First-principles data

rev-vdW-DF2 gives the band of the O-C stretch of CH3 bonded to O (one mode per cell) at the reacting site after the step O-H* + SiMe3(OMe) → O-SiMe2(OMe)* + CH4 on low-cristobalite SiO2(101) (single-silanol coverage: 4.9 nm⁻²) (A_cell = 1.6 nm²) (remark: not checked against measurements; the product may have lower forms) an absolute IR intensity A per cell (E-field perpendicular to the surface) of 56 km/mol.